Simulation summary

compound; space group; system; method; QTAIM charge of the Cd atom with the defect in the -1 charge state [e]
rhombohedral bismuth telluride; #166; point defect Cd_Bi; r2SCAN+rVV10; 0.64